First-principles data

With r2SCAN+rVV10, we obtain for C$_{14}$H$_{18}$Br$_2$I$_2$N$_2$ (P$\bar{1}$) an average Bader volume of C of 10.2 Å3, an average Bader volume of H of 6.6 Å3, an average Bader volume of N of 12.8 Å3, an average Bader volume of I of 39.1 Å3 and an average Bader volume of Br of 40.3 Å3.
With r²SCAN, we obtain for Cm$_2$PoO$_2$ (I4/mmm) a mean Bader volume per curium atom of 19.1 Å3, an average Bader volume of Po of 42.0 Å3 and an average Bader volume of O of 12.8 Å3.